DFT results

otherwise hydrogen-terminated Si(110) surface, band of the bend of SiH bonded to Ge and two Si (2 modes per cell) at the reacting site before the step Cl* + H* → HCl(g) (at two bonded surface atoms (Si-Cl and Ge-H)), computational cell 1.3 nm² in area
functional: r2SCAN+rVV10
remark: not checked against measurements; this method's intensities are noisy on Si and Ge, and weak ones by twofold or more
infrared intensity (per cell, field normal to the surface): 1.5 km/mol

alpha-cristobalite SiO2 (101) surface carrying 4.9 × 10¹⁴ single silanols/cm², band of the O-H stretch of hydrogen-bonded OH bonded to Si (2 modes per cell) at the reacting site before the step Hf-O-H* + HfCl4 → Hf-O-HfCl3* + HCl (earlier: HfCl4 binds at O-H and loses Cl as HCl, then H2O replaces the grafted group's Cl with OH, releasing HCl (three times)), computational cell 1.6 nm² in area
functional: r2SCAN+rVV10
remark: not checked against measurements
infrared intensity (per cell, field normal to the surface): 450 km/mol

hydroxylated monoclinic HfO2(-111), with 2.3 terminal OH and 2.3 bridging OH per nm², band of the O-H stretch of OH bonded to Hf (3 modes per cell), 1.3 nm² cell
functional: r2SCAN+rVV10
remark: not checked against measurements
infrared intensity (per cell, field normal to the surface): 40 km/mol

(0001) surface of β-Si3N4 bearing 6.0 NH2 and 6.0 NH per square nanometer, band of the symmetric Mo-Cl stretch of Cl bonded to Mo (one mode per cell) at the reacting site after the step N-H* + MoCl5 → N-MoCl4* + HCl, computational cell 1.5 nm² in area
functional: PBEsol
remark: not checked against measurements; the product may have lower forms; less sure, as it couples to atoms that were held
infrared intensity (per cell, field normal to the surface): 2.1 km/mol

clean Si0.25Ge0.75(001)-2×1, band of the rock of SiH3 bonded to Si (mixed with the motion of the slab's own bonds; 2 modes per cell) at the reacting site after the step SiH4(g) → SiH3* + H* (at the two atoms of one dimer (bare Si and bare Si)), 2.5 nm² cell
functional: r2SCAN+rVV10
remark: not checked against measurements; this method's intensities are noisy on Si and Ge, and weak ones by twofold or more; the product may have lower forms
infrared intensity (per cell, field normal to the surface): 0.7 km/mol

hydroxylated α-Al2O3(0001) surface with 15.3 bridging OH groups per nm², band of the O-H stretch of hydrogen-bonded OH bonded to two Al (mixed with the O-H stretch of weakly hydrogen-bonded OH bonded to two Al; the highest in wavenumber of 3 such; one mode per cell) at the reacting site after the step O-H* + SiMe3Cl → O-SiMe3* + HCl, computational cell 1.4 nm² in area
functional: PBEsol
remark: not checked against measurements; the product may have lower forms; rough, from few k-points
infrared intensity (per cell, summed over both in-plane directions): 110 km/mol

germanium (100)-(2×1) surface with one OH group and one hydrogen atom per dimer and the groups lined up on one side of the row, band of the Hf-N stretch of N bonded to two C and Hf (mixed with the rock of CH3 bonded to C; rock of CH3 bonded to N; the highest in wavenumber of 3 such; one mode per cell) at the reacting site after the step O-H* + Hf(NEtMe)4 → O-Hf(NEtMe)3* + HNEtMe, computational cell 1.3 nm² in area
functional: rev-vdW-DF2
remark: not checked against measurements; the product may have lower forms
infrared intensity (per cell, field normal to the surface): 8.5 km/mol